According to HISS, S on the O site (S_O) in cassiterite (tin dioxide) (net spin 0 μB at charge +2 and 1 μB at charge +1, in a metastable form at charge +2) (remark: one charge is never the lowest (negative U); a lower electronic state was found; such values missed their lab check) has a relaxation energy (charge +2, from the geometry of charge +1) of 2.76 eV.

At the HISS level, Si on the Al site (Si_Al) in sapphire (alumina) (net spin 0 μB at charge +1 and 1 μB at charge 0) (remark: one charge is never the lowest (negative U); from an extrapolated curve; such values missed their lab check) shows a relaxation energy (charge 0, from the geometry of charge +1) of 2.98 eV and a Huang Rhys factor (charge 0, from the geometry of charge +1) of 60.

According to HSE06 hybrid DFT, F on Te's site in zinc-blende CdTe (F-43m) (net spin 1 μB at charge 0 and 0 μB at charge -1) (remark: one charge is never the lowest (negative U); it has rearranged away from the named sites; such values missed their lab check) has a relaxation energy (charge 0, from the geometry of charge -1) of 0.54 eV, a Huang Rhys factor (charge 0, from the geometry of charge -1) of 85, an effective phonon energy (charge 0, along the 0/-1 configuration coordinate) of 6 meV, a relaxation energy (charge -1, from the geometry of charge 0) of 0.76 eV, a Huang Rhys factor (charge -1, from the geometry of charge 0) of 51 and an effective phonon energy (charge -1, along the 0/-1 configuration coordinate) of 15 meV.

At the HSE06 hybrid DFT level, Mg on Hf's site next to a vacancy of O in monoclinic HfO2 (P21/c) (on the O site with 3 Hf neighbours at a mean 2.08 Å, net spin 0 μB at charge 0 and 1 μB at charge -1, in a metastable form at charge 0) (remark: such values missed their lab check) shows a relaxation energy (charge 0, from the geometry of charge -1) of 1.22 eV, a Huang Rhys factor (charge 0, from the geometry of charge -1) of 38, an effective phonon energy (charge 0, along the 0/-1 configuration coordinate) of 27 meV, a relaxation energy (charge -1, from the geometry of charge 0) of 1.16 eV, a Huang Rhys factor (charge -1, from the geometry of charge 0) of 36 and an effective phonon energy (charge -1, along the 0/-1 configuration coordinate) of 27 meV.

At the DD-r2SCAN level, the Cd-vacancy pair (Cd_Ga–V_Ga) in gallium nitride (GaN) (net spin 3 μB at charge -1 and 2 μB at charge -2) (remark: the spin is unsure; the pair isn't bound at some charges; such values missed their lab check) shows a relaxation energy (charge -1, from the geometry of charge -2) of 0.56 eV, a Huang Rhys factor (charge -1, from the geometry of charge -2) of 13, an effective phonon energy (charge -1, along the -1/-2 configuration coordinate) of 35 meV, a relaxation energy (charge -2, from the geometry of charge -1) of 0.62 eV, a Huang Rhys factor (charge -2, from the geometry of charge -1) of 14 and an effective phonon energy (charge -2, along the -1/-2 configuration coordinate) of 37 meV.

According to HSE06 hybrid DFT, the Ti-H pair (Ti_Si–H_i) in β-silicon nitride (P63/m, no. 176) (net spin 1 μB at charge 0 and 0 μB at charge -1, in a metastable form at charge -1) (remark: a lower electronic state was found; such values missed their lab check) has a relaxation energy (charge 0, from the geometry of charge -1) of 1.15 eV, a Huang Rhys factor (charge 0, from the geometry of charge -1) of 22, an effective phonon energy (charge 0, along the 0/-1 configuration coordinate) of 46 meV, a relaxation energy (charge -1, from the geometry of charge 0) of 0.84 eV, a Huang Rhys factor (charge -1, from the geometry of charge 0) of 17 and an effective phonon energy (charge -1, along the 0/-1 configuration coordinate) of 41 meV.

According to DD-r2SCAN, B on C's site next to a vacancy of C in 4H-SiC (P63mc) (on the quasi-cubic site of C and the quasi-cubic site of C, net spin 1 μB at charge 0 and 0 μB at charge -1) (remark: a lower electronic state was found; such values missed their lab check) has a relaxation energy (charge 0, from the geometry of charge -1) of 0.72 eV, a Huang Rhys factor (charge 0, from the geometry of charge -1) of 17, an effective phonon energy (charge 0, along the 0/-1 configuration coordinate) of 38 meV, a relaxation energy (charge -1, from the geometry of charge 0) of 0.71 eV, a Huang Rhys factor (charge -1, from the geometry of charge 0) of 16 and an effective phonon energy (charge -1, along the 0/-1 configuration coordinate) of 41 meV.

At the HSE06 hybrid DFT level, the Ti vacancy (V_Ti) in anatase (titanium dioxide) (net spin 2 μB at charge 0 and 1 μB at charge -1, in a metastable form at charge -1) (remark: one charge is never the lowest (negative U); such values missed their lab check) shows a relaxation energy (charge 0, from the geometry of charge -1) of 1.62 eV, a Huang Rhys factor (charge 0, from the geometry of charge -1) of 54, an effective phonon energy (charge 0, along the 0/-1 configuration coordinate) of 27 meV and an effective phonon energy (charge -1, along the 0/-1 configuration coordinate) of 43 meV.

According to HISS, B in an interstitial position (B_i) in α-quartz silica (net spin 0 μB at charge +1 and 1 μB at charge 0, in a metastable form at charge 0) (remark: one charge is never the lowest (negative U); from an extrapolated curve; such values missed their lab check) has a relaxation energy (charge 0, from the geometry of charge +1) of 1.79 eV and a Huang Rhys factor (charge 0, from the geometry of charge +1) of 67.

According to HISS, the Ge-vacancy pair (Ge_Al–V_N) in aluminum nitride (AlN) (net spin 1 μB at charge -1 and 0 μB at charge -2, in a metastable form at charge -2) (remark: one charge is never the lowest (negative U); a lower electronic state was found; such values missed their lab check) has a relaxation energy (charge -1, from the geometry of charge -2) of 1.18 eV, a Huang Rhys factor (charge -1, from the geometry of charge -2) of 28, an effective phonon energy (charge -1, along the -1/-2 configuration coordinate) of 37 meV, a relaxation energy (charge -2, from the geometry of charge -1) of 0.91 eV, a Huang Rhys factor (charge -2, from the geometry of charge -1) of 26 and an effective phonon energy (charge -2, along the -1/-2 configuration coordinate) of 29 meV.

According to HSE06 hybrid DFT, the Au-O pair (Au_Si–O_i) in silicon (Si) (net spin 1 μB at charge 0 and 0 μB at charge -1) (remark: such values missed their lab check) has a relaxation energy (charge 0, from the geometry of charge -1) of 0.13 eV, a Huang Rhys factor (charge 0, from the geometry of charge -1) of 7.2, an effective phonon energy (charge 0, along the 0/-1 configuration coordinate) of 18 meV, a relaxation energy (charge -1, from the geometry of charge 0) of 0.13 eV, a Huang Rhys factor (charge -1, from the geometry of charge 0) of 7.0 and an effective phonon energy (charge -1, along the 0/-1 configuration coordinate) of 18 meV.

According to HSE06 hybrid DFT, Na on a lattice site (Na_C) in carbon (C) (Fd-3m, no. 227) (net spin 0 μB at charge +1 and 1 μB at charge 0, in a metastable form at charge 0) (remark: the spin is unsure; may be a broken-symmetry spin state; such values missed their lab check) has a relaxation energy (charge +1, from the geometry of charge 0) of 0.16 eV, a Huang Rhys factor (charge +1, from the geometry of charge 0) of 4.8, an effective phonon energy (charge +1, along the +1/0 configuration coordinate) of 34 meV, a relaxation energy (charge 0, from the geometry of charge +1) of 0.13 eV, a Huang Rhys factor (charge 0, from the geometry of charge +1) of 4.1 and an effective phonon energy (charge 0, along the +1/0 configuration coordinate) of 32 meV.